Simulation summary

When Ta5NbMn4 (P4/mmm) is calculated with DFT (r2SCAN), the avg. Bader charge (Ta) is 0.57 e, the avg. Bader charge (Nb) is 0.14 e and the avg. Bader charge (Mn) is -0.74 e.
We ran DFT (r2SCAN) on NbZn2Al (P4/mmm) and found that its computed energy gap is 0.00 eV.
When PaSc2Fe2 (Immm, #71) is calculated with DFT (r2SCAN), the free-carrier plasma energy without interband screening is 3.16 eV, the minimum unscreened plasma energy over polarizations is 1.48 eV, the lowest-energy plasmon is 16.16 eV, the solar absorptance of an opaque sample is 41 %, the luminous transmittance T_lum for a 10 nm thin film is 15 % and the hyperbolic bandwidth is 0.00 eV.
We ran DFT (r2SCAN) on SrLaMgTaO6 (F-43m, #216) and found that its E above hull is 56 meV/atom, its cohesive energy of the solid is 6.59 eV/atom, its ρ is 6.96 g/cm³ and its formation energy E_f calculated with spin–orbit coupling (SOC) is -3.347 eV/atom.
We ran r2SCAN+rVV10 on C22H24N2O18 (P-1, #2) and found that its hole mass along an axis tilted 20° from [01−1] is 26 m_e.
When MgTi3Pt4 (Pmma, #51) is calculated with DFT (r2SCAN), the average volume of magnesium atoms by Bader partitioning is 5.1 Å^3, the average volume of titanium atoms by Bader partitioning is 9.8 Å^3 and the average volume of platinum atoms by Bader partitioning is 22.4 Å^3.
When Ba2Pt9Al16 (Immm) is calculated with DFT (r2SCAN), the R at λ = 450 nm is 42 %, the R at λ = 550 nm is 50 %, the R at λ = 633 nm is 60 % and the R at λ = 650 nm is 61 %.
We ran DFT (r2SCAN) on BaZnSiO4 (Cm, #8) and found that its avg. Bader charge (Ba) is 1.65 e, its avg. Bader charge (Zn) is 1.31 e, its avg. Bader charge (Si) is 3.31 e and its avg. Bader charge (O) is -1.57 e.
When FrSr2Ta3O10 (P4/mmm) is calculated with r2SCAN shifted to the HSE06 gap, the long-wavelength refractive index is 1.97, the electronic contribution to the dielectric constant is 3.87, the refractive index at a wavelength of 589 nm is 2.01, the long-wavelength birefringence is 0.055, the Δn at 589 nm is 0.054 and the Abbe value is 35.
We ran r2SCAN+rVV10 on CsTlGeOSe2 (C2/m, #12) and found that its Ge 4s orbital occupancy per atom is 1.0, its centre of gravity of the occupied Ge 4s states with respect to the top of the valence band is -8.73 eV, its Ge 4p orbital occupancy per atom is 1.3, its centre of gravity of the occupied Ge 4p states with respect to the top of the valence band is -4.07 eV, its O 2p orbital occupancy per atom is 5.0 and its centre of gravity of the occupied O 2p states with respect to the top of the valence band is -3.81 eV.
We ran DFT (r2SCAN) on YTaSn (P4/nmm, #129) and found that its Y 4d PDOS at EF (states/eV/Y atom) is 0.47, its Ta 5d PDOS at EF (states/eV/Ta atom) is 0.54, its Sn 5s PDOS at EF (states/eV/Sn atom) is 0.004 and its Sn 5p PDOS at EF (states/eV/Sn atom) is 0.078.
When Cd3BeSe4 (P-43m, #215) is calculated with r2SCAN+rVV10, the electron effective mass m* is 0.15 m_e.
We ran DFT (r2SCAN) on V5Mo (Cmmm, #65) and found that its first-neighbor distance r(V–V) is 2.56 Å and its NN V–Mo separation is 2.61 Å.
When Na2ScInBr6 (R3, #146) is calculated with r2SCAN+rVV10 shifted to the HSE06 gap, the absorption threshold for vertical transitions at α = 1 μm⁻¹ is 3.35 eV, the computed blueshift of the absorption onset from the bandgap is 0.11 eV, the absorption threshold for vertical transitions at α = 10 μm⁻¹ is 3.36 eV, the direct-transition absorption coefficient α(589 nm) is 0.00 per μm and the limiting efficiency of a 0.5-micrometre-thick solar cell based on the direct absorption spectrum is 1.8 %.
We ran r2SCAN+rVV10 on Na2ReBr6 (R-3, #148) and found that its electron effective mass m* is 4.30 m_e.
When Sr2Zn4GaSn3 (P-4m2, #115) is calculated with DFT (r2SCAN), the ⟨ε2^inter⟩ (800–2500 nm) is 17.
We ran DFT (r2SCAN) on ThSi2-type USi2 and found that its first-neighbor distance r(Si–Si) is 2.33 Å and its NN U–Si separation is 3.03 Å.
We ran DFT (r2SCAN) on Y2ZnGa8 (P4/mmm, #123) and found that its avg. Bader charge (Y) is 1.51 e, its avg. Bader charge (Zn) is -0.08 e and its avg. Bader charge (Ga) is -0.37 e.
We ran r2SCAN+rVV10 on C2H4BrN3 (P21/c) and found that its E above hull is 216 meV/atom, its cohesive energy of the solid is 4.22 eV/atom and its ρ is 2.15 g/cm³.
When Ba2LuO3Br (P4/nmm, #129) is calculated with DFT (r2SCAN), the E_form is -3.19 eV/atom.
When Ta4NbW4 (I4/mmm, #139) is calculated with DFT (r2SCAN), the first-neighbor distance r(W–W) is 2.74 Å and the NN Ta–Nb separation is 2.80 Å.
We ran DFT (r2SCAN) on SrTiPd2 (P4/mmm, #123) and found that its volume-specific absorption cross-section σ_abs/V of a small sphere in H₂O (400–700 nm) is 23 μm²/μm³ and its volume-specific absorption cross-section σ_abs/V of a small sphere in H₂O (700–1350 nm) is 4.7 μm²/μm³.
When La4AuIn (P21/m, #11) is calculated with DFT (r2SCAN), the La 5d PDOS at EF (states/eV/La atom) is 1.07, the La 4f PDOS at EF (states/eV/La atom) is 0.11, the Au 5d PDOS at EF (states/eV/Au atom) is 0.094, the In 5s PDOS at EF (states/eV/In atom) is 0.029 and the In 5p PDOS at EF (states/eV/In atom) is 0.47.
We ran DFT (r2SCAN) on Ca3Rh2As4 (C2/m, #12) and found that its second-order elastic constant C46 is 15.5 GPa.
When CsK2PuO5 (Immm) is calculated with r2SCAN+U, the absolute value of the spin moment μS at the Pu site (SOC included) is 1.07 μ_B.
We ran hybrid DFT (HSE06) on K2CeThTe4 (P2/m) and found that its computed energy gap is 0.00 eV.
When RbCaCuH4 (P21/m, #11) is calculated with r2SCAN + spin-orbit coupling, the valence-band spin splitting is 0.00 meV, the k-linear spin-splitting coefficient of the valence band is 0.00 eV Å, the SOC-induced conduction-band spin splitting is 0.00 meV and the conduction-band spin-splitting coefficient α is 0.00 eV Å.
When Ca8GaGe2 (C2/m, #12) is calculated with DFT (r2SCAN), the E_form is -0.43 eV/atom.
Measurements on ZnS (P63mc) find a band gap of 3.85 eV (4H). When 4H-ZnS (P63mc, #186) is calculated with GW (G₀W₀@r2SCAN), the computed Eg^dir is 3.71 eV, the quasi-particle pole strength at the valence band top is 0.78, the Z_CBM is 0.82, the computed SOC-corrected band gap is 3.70 eV and the computed lowest direct bandgap including spin-orbit interaction is 3.70 eV.
We ran DFT (r2SCAN) on CsZnScF6 (Imma) and found that its E above hull is 0.0 meV/atom, its cohesive energy of the solid is 4.75 eV/atom and its ρ is 3.94 g/cm³.
When LaPdBN (P4/nmm, #129) is calculated with DFT (r2SCAN), the ε2^inter(0.5 eV) is 30, the ε2^inter(0.75 eV) is 17, the ε2^inter(1 eV) is 14, the ε2^inter(1.25 eV) is 13, the ε2^inter(1.5 eV) is 7.1 and the ε2^inter(2 eV) is 4.5.
When Ni4Zn3Al (P4/mmm) is calculated with DFT (r2SCAN), the real permittivity ε′ at 633 nm is -7.7 and the ε2 at 633 nm is 13.